First-principles data

Q: What does LAK on r2SCAN geometries give for crystalline germanium (Fd-3m) with 2.0×10²⁰ cm⁻³ of aluminum impurities occupying 0.463% of the lattice sites (periodically repeated neutral dopants, lattice constants fixed at the undoped r2SCAN values, no SOC, L-point conduction band edge) (remark: not checked against measurements)?
A: The energy of the conduction valley at Γ relative to the band edge (undoped host) is 0.032 eV, the change on doping in the energy of the conduction valley at Γ relative to the band edge is 0.008 eV, the energy of the conduction valley at 0.81 of the way from Γ to X relative to the band edge (undoped host) is 0.301 eV and the change on doping in the energy of the conduction valley at 0.81 of the way from Γ to X relative to the band edge is -0.007 eV.

Task: estimate the r2SCAN+rVV10 result for the reaction Si-CH3 + HF → Si-F + CH4 of one molecule with one Si-CH3 bond in porous organosilicate glass (SiCOH) with two methyl groups to three Si (modelled as Si27C18O45H54) (at one 1.83 Å bond picked as typical, with the attacked Si bonded to 3 O and 1 C, and the leaving C to 3 H and 1 Si at angles of 110°, 110° and 112° to the bond, with the molecule beside it, before it reacts) (remark: the glass is a bond-switching model).
Answer: distance from the attacked Si to the leaving C 1.83 Å, distance from the attacked Si to the molecule's F 3.61 Å, distance from the molecule's F to the transferred H 0.95 Å and distance from the leaving C to the transferred H 2.89 Å